reactant complex of the gas-phase abstraction Cu(dmap)2 + CH3 → Cu(CH3N(CH3)CHCH(CH3)O)(dmap) + CH4, singlet; dmap: 1-dimethylamino-2-propoxide
functional: ωB97X-D3(BJ)
ΔS with respect to the free reactants at 298 K and 1 bar: -158.3 J/(mol K)
length of the extra copper-carbon bond connecting the two reaction partners: 1.91 Å
Cu-C MBO (additional reactant–reactant bond): 0.99
Hirshfeld partial charge summed over the first reactant's atoms: 0.08 e

reactant complex of the gas-phase abstraction Pt(CH3)2(cod) + F → Pt(cyclo[CH2CH2CHCHCH2CHCHCH])(CH3)2 + HF, doublet; cod: 1,5-cyclooctadiene
functional: ωB97X-D3(BJ)
ΔS with respect to the free reactants at 298 K and 1 bar: -117.6 J/(mol K)
length of the extra platinum-fluorine bond connecting the two reaction partners: 2.11 Å
Pt-F MBO (additional reactant–reactant bond): 0.66
Hirshfeld partial charge summed over the first reactant's atoms: 0.37 e
net spin population on the first reactant fragment: 0.77

product complex of the gas-phase protolysis Ru(C2H5)Cp(CO)2 + CH3CH2OH → Ru(CH3CH2O)(C2H5)(CO)2 + CpH, spin singlet
functional: ωB97X-D3(BJ)
ΔS with respect to the free reactants at 298 K and 1 bar: -169.2 J/(mol K)
Hirshfeld partial charge summed over the first reactant's atoms: 0.23 e

reactant complex of the gas-phase abstraction Ru(cod)(CO)3 + Cl → Ru(cyclo[CH2CH2CHCHCH2CHCHCH])(CO)3 + HCl, doublet; cod: 1,5-cyclooctadiene
functional: ωB97X-D3(BJ)
ΔS with respect to the free reactants at 298 K and 1 bar: -99.6 J/(mol K)
length of the extra ruthenium-chlorine bond connecting the two reaction partners: 2.41 Å
Ru-Cl MBO (additional reactant–reactant bond): 0.80
Hirshfeld partial charge summed over the first reactant's atoms: 0.36 e
net spin population on the first reactant fragment: 0.98

intermediate of the gas-phase reaction Mo(N(CH3)2)4 + cyclo[NHSiH2NHSiH2] → Mo(NHSiH2NHSiH2N(CH3)2)(N(CH3)2)3, singlet, whose only reacting bonds are the old Mo-N and the old Si-N and the new Si-N, off the path; second reactant: a molecular model of a silazane ring of two Si; surface modeled: silicon nitride
functional: ωB97X-D3(BJ)
remark: a structure keeps a stray imaginary mode
ΔS with respect to the free reactants at 298 K and 1 bar: -213.2 J/(mol K)

product complex of the gas-phase ligand exchange Ru(CH2CHCH2)2(cod) + BH3 → RuH(CH2CHCH2)(cod) + BH2CH2CHCH2, singlet; cod: 1,5-cyclooctadiene
functional: ωB97X-D3(BJ)
ΔS with respect to the free reactants at 298 K and 1 bar: -128.7 J/(mol K)
length of the extra ruthenium-boron bond connecting the two reaction partners: 2.22 Å
Ru-B MBO (additional reactant–reactant bond): 0.42
length of the extra ruthenium-hydrogen bond connecting the two reaction partners: 1.75 Å
Ru-H MBO (additional reactant–reactant bond): 0.35
Hirshfeld partial charge summed over the first reactant's atoms: 0.17 e

reactant adduct in the vapor-phase ligand-exchange step NbH2F3 + BH3 → NbH3F2 + BH2F, spin singlet
functional: ωB97X-D3(BJ)
ΔS with respect to the free reactants at 298 K and 1 bar: -158.4 J/(mol K)
length of the extra niobium-boron bond connecting the two reaction partners: 2.23 Å
Nb-B MBO (additional reactant–reactant bond): 0.65
length of the extra niobium-hydrogen bond connecting the two reaction partners: 2.02 Å
Nb-H MBO (additional reactant–reactant bond): 0.27
length of the extra hydrogen-boron bond connecting the two reaction partners: 1.26 Å

reactant complex of the gas-phase insertion SiH(N(CH3)2)3 + SiF2 → CH3N(CH3)Si(N(CH3)2)(SiHF2)N(CH3)CH3, spin singlet
functional: ωB97X-D3(BJ)
ΔS with respect to the free reactants at 298 K and 1 bar: -187.4 J/(mol K)
length of the extra nitrogen-silicon bond connecting the two reaction partners: 2.13 Å
N-Si MBO (additional reactant–reactant bond): 0.48
Hirshfeld partial charge summed over the first reactant's atoms: 0.29 e

complex of WO(CH3)4 with Al(CH3)2F formed when WO(CH3)3F and Al(CH3)3 exchange ligands in the gas phase, spin singlet
functional: ωB97X-D3(BJ)
ΔS with respect to the free reactants at 298 K and 1 bar: -218.6 J/(mol K)
length of the extra oxygen-aluminum bond connecting the two reaction partners: 1.87 Å
O-Al MBO (additional reactant–reactant bond): 0.66
Hirshfeld partial charge summed over the first reactant's atoms: -0.01 e

reactant adduct in the vapor-phase ligand-exchange step Ta(CH3)3Cl2 + Zn(C2H5)2 → Ta(C2H5)(CH3)2Cl2 + Zn(C2H5)(CH3), spin singlet
functional: ωB97X-D3(BJ)
ΔS with respect to the free reactants at 298 K and 1 bar: -168.1 J/(mol K)
Hirshfeld partial charge summed over the first reactant's atoms: 0.03 e

the product complex of the gas-phase abstraction MoI4 + SiCl3 → MoI3 + SiCl3I, quartet
functional: ωB97X-D3(BJ)
ΔS with respect to the free reactants at 298 K and 1 bar: -167.1 J/(mol K)
length of the extra molybdenum-chlorine bond connecting the two reaction partners: 2.70 Å
Mo-Cl MBO (additional reactant–reactant bond): 0.30
Hirshfeld partial charge summed over the first reactant's atoms: -0.23 e
net spin population on the first reactant fragment: 2.94

reactant complex of the gas-phase ligand exchange Ru(CH3)Cp(CO)2 + Al(CH3)3 → Ru(CH3)2(CO)2 + Al(CH3)2Cp, spin singlet
functional: ωB97X-D3(BJ)
ΔS with respect to the free reactants at 298 K and 1 bar: -185.2 J/(mol K)
Hirshfeld partial charge summed over the first reactant's atoms: 0.31 e

the reactant complex of the gas-phase abstraction Rh(EtCp)(CO)2 + Cl → Rh(cyclo[C(CH2CH2)CHCHCHCH])(CO)2 + HCl, doublet
functional: ωB97X-D3(BJ)
ΔS with respect to the free reactants at 298 K and 1 bar: -121.1 J/(mol K)
length of the extra rhodium-chlorine bond connecting the two reaction partners: 2.60 Å
Rh-Cl MBO (additional reactant–reactant bond): 0.70
Hirshfeld partial charge summed over the first reactant's atoms: 0.43 e
net spin population on the first reactant fragment: 0.76

WO2Cl2···PH3 precursor complex on the gas-phase protolysis pathway to WO2(PH2)Cl + HCl, spin singlet
functional: ωB97X-D3(BJ)
ΔS with respect to the free reactants at 298 K and 1 bar: -147.9 J/(mol K)
Hirshfeld partial charge summed over the first reactant's atoms: -0.34 e

the reactant complex of the gas-phase abstraction Al(N(CH3)2)3 + Cl → Al(CH3NCH2)(N(CH3)2)2 + HCl, doublet
functional: ωB97X-D3(BJ)
ΔS with respect to the free reactants at 298 K and 1 bar: -113.4 J/(mol K)
length of the extra aluminum-chlorine bond connecting the two reaction partners: 2.14 Å
Al-Cl MBO (additional reactant–reactant bond): 1.09
Hirshfeld partial charge summed over the first reactant's atoms: 0.27 e
net spin population on the first reactant fragment: 1.00

GeCl3OH···H2O precursor complex on the gas-phase protolysis pathway to GeCl2(OH)2 + HCl, spin singlet
functional: ωB97X-D3(BJ)
ΔS with respect to the free reactants at 298 K and 1 bar: -131.6 J/(mol K)
Hirshfeld partial charge summed over the first reactant's atoms: -0.09 e

the product complex of the gas-phase protolysis RuOF4 + (CH3)2NNH2 → RuO(CH3N(CH3)NH)F3 + HF, singlet
functional: ωB97X-D3(BJ)
ΔS with respect to the free reactants at 298 K and 1 bar: -162.7 J/(mol K)
length of the extra fluorine-hydrogen bond connecting the two reaction partners: 1.54 Å
F-H MBO (additional reactant–reactant bond): 0.13
Hirshfeld partial charge summed over the first reactant's atoms: -0.43 e

an intermediate of the gas-phase addition MoO2(acac)2 + NH3 → Mo(NH2O)(acac)2(OH), singlet, whose only reacting bonds are the old H-N and the new N-O; acac: acetylacetonate
functional: ωB97X-D3(BJ)
ΔS with respect to the free reactants at 298 K and 1 bar: -150.4 J/(mol K)
Hirshfeld partial charge summed over the first reactant's atoms: -0.52 e

Ti(NH2)2Br2···NH3 precursor complex on the gas-phase protolysis pathway to Ti(NH2)3Br + HBr, spin singlet
functional: ωB97X-D3(BJ)
ΔS with respect to the free reactants at 298 K and 1 bar: -151.9 J/(mol K)
Hirshfeld partial charge summed over the first reactant's atoms: -0.23 e

entrance complex for the CrO2Cl + CH3Cl abstraction channel of the gas-phase CrO2Cl2 + CH3 reaction, doublet spin state
functional: ωB97X-D3(BJ)
ΔS with respect to the free reactants at 298 K and 1 bar: -67.8 J/(mol K)
Hirshfeld partial charge summed over the first reactant's atoms: -0.01 e
net spin population on the first reactant fragment: 0.03

HfF4···(CH3)3CNH2 reactant complex on the gas-phase protonolysis pathway to Hf((CH3)3CNH)F3 + HF, spin singlet
functional: ωB97X-D3(BJ)
ΔS with respect to the free reactants at 298 K and 1 bar: -155.4 J/(mol K)
Hirshfeld partial charge summed over the first reactant's atoms: -0.28 e

the reactant complex of the gas-phase abstraction Mo(PhEt)2 + H → Mo(cyclo[C(CH2CH2)CHCHCHCHCH])(PhEt) + H2, doublet; PhEt: ethylbenzene
functional: ωB97X-D3(BJ)
ΔS with respect to the free reactants at 298 K and 1 bar: -61.2 J/(mol K)

the product complex of the gas-phase protolysis Pt(CH2CHCH2)2 + HI → Pt(CH2CHCH2)I + CH3CHCH2, singlet
functional: ωB97X-D3(BJ)
ΔS with respect to the free reactants at 298 K and 1 bar: -127.9 J/(mol K)
Hirshfeld partial charge summed over the first reactant's atoms: 0.27 e

complex of InClF2 with SnCl3F formed when InF3 and SnCl4 exchange ligands in the gas phase, spin singlet
functional: ωB97X-D3(BJ)
ΔS with respect to the free reactants at 298 K and 1 bar: -148.1 J/(mol K)
length of the extra fluorine-tin bond connecting the two reaction partners: 2.15 Å
F-Sn MBO (additional reactant–reactant bond): 0.41
Hirshfeld partial charge summed over the first reactant's atoms: -0.01 e

product complex of the gas-phase protolysis WH2Cp2 + HBr → WH2CpBr + CpH, spin singlet
functional: ωB97X-D3(BJ)
ΔS with respect to the free reactants at 298 K and 1 bar: -144.1 J/(mol K)
Hirshfeld partial charge summed over the first reactant's atoms: 0.25 e

product complex for the gas-phase abstraction reaction RuOF4 + GeH3 → RuOF3 + GeH3F, doublet spin state
functional: ωB97X-D3(BJ)
ΔS with respect to the free reactants at 298 K and 1 bar: -122.8 J/(mol K)
Hirshfeld partial charge summed over the first reactant's atoms: -0.35 e
net spin population on the first reactant fragment: 1.00

W(NH2)2Cl4···NH3 precursor complex on the gas-phase protolysis pathway to W(NH2)3Cl3 + HCl, spin singlet
functional: ωB97X-D3(BJ)
ΔS with respect to the free reactants at 298 K and 1 bar: -151.5 J/(mol K)
Hirshfeld partial charge summed over the first reactant's atoms: -0.23 e

complex between the products In(CH2)(CH3)2 and OH of the gas-phase In(CH3)3 + O abstraction reaction, 2S+1 = 3
functional: ωB97X-D3(BJ)
ΔS with respect to the free reactants at 298 K and 1 bar: -91.7 J/(mol K)
length of the extra indium-oxygen bond connecting the two reaction partners: 2.01 Å
In-O MBO (additional reactant–reactant bond): 0.96
Hirshfeld partial charge summed over the first reactant's atoms: 0.47 e
net spin population on the first reactant fragment: 1.97

the reactant complex of the gas-phase oxidative addition Ru(Me-amd)2(CO) + CH3OH → RuH(Me-amd)2(CH3O)(CO), singlet; Me-amd: N,N'-dimethylacetamidinate
functional: ωB97X-D3(BJ)
ΔS with respect to the free reactants at 298 K and 1 bar: -173.1 J/(mol K)
Hirshfeld partial charge summed over the first reactant's atoms: -0.13 e

product complex of the gas-phase ligand exchange Sc(N(CH3)2)3 + AlCl3 → Sc(N(CH3)2)2Cl + Al(N(CH3)2)Cl2, spin singlet
functional: ωB97X-D3(BJ)
ΔS with respect to the free reactants at 298 K and 1 bar: -201.1 J/(mol K)
length of the extra nitrogen-aluminum bond connecting the two reaction partners: 1.91 Å
N-Al MBO (additional reactant–reactant bond): 0.71
Hirshfeld partial charge summed over the first reactant's atoms: 0.33 e

reactant complex of the gas-phase abstraction Cu(hfac)(cod) + OH → Cu(cyclo[CH2CH2CHCHCH2CHCHCH])(hfac) + H2O, doublet; cod: 1,5-cyclooctadiene, hfac: hexafluoroacetylacetonate
functional: ωB97X-D3(BJ)
ΔS with respect to the free reactants at 298 K and 1 bar: -146.4 J/(mol K)
length of the extra copper-oxygen bond connecting the two reaction partners: 1.82 Å
Cu-O MBO (additional reactant–reactant bond): 1.04
Hirshfeld partial charge summed over the first reactant's atoms: 0.35 e
net spin population on the first reactant fragment: 0.83

product complex (PC) for MoH2Cl2 + H2 → MoH3Cl + HCl (protolysis, gas phase), 2S+1 = 3
functional: ωB97X-D3(BJ)
ΔS with respect to the free reactants at 298 K and 1 bar: -105.5 J/(mol K)
Hirshfeld partial charge summed over the first reactant's atoms: -0.03 e
net spin population on the first reactant fragment: 1.98